Simulation summary

* monoclinic Sc6Ge2Te3Se in C2/m, No. 12: r2SCAN elastic stiffness C11 157 GPa, elastic stiffness C12 29.3 GPa, elastic stiffness C13 33.6 GPa, elastic stiffness C22 136 GPa, elastic stiffness C23 58.1 GPa, elastic stiffness C33 129 GPa
* hexagonal DyCo4B in P6/mmm, No. 191: r2SCAN principal EFG component V_zz at the B site -0.50 ×10²¹ V/m², EFG asymmetry parameter η at the B site 0.44, modulus of the boron nuclear quadrupole coupling e²Qq/h 0.493 MHz, max. NQR freq. (B) 0.254 MHz
* Sr2AgGaN in P21/m: r2SCAN Drude plasma energy ħΩ_p 3.06 eV, root mean square (RMS) electron velocity on the Fermi surface 4.46 ×10⁵ m/s, ρ_0λ product 25.5 ×10⁻¹⁶ Ω m², plasma frequency along the direction where it is lowest 1.72 eV, maximum plasma frequency 4.36 eV, electrical resistivity times electron mean free path (ρ·λ) for transport along the best axis 14.1 ×10⁻¹⁶ Ω m²
* orthorhombic Y7C2Sb3 in Cmmm, No. 65: r2SCAN DOS-weighted average of E − E_F over occupied Sb 5p states -3.30 eV